Computed values

Crystal & Space group & Method & Calculated min. direct gap [eV] & Median ħω of optical transitions [eV] \\
\hline
Mg2Ti2Ir2InAl & P-4m2 & HSE06 hybrid DFT & 1.553 & 3.507 \\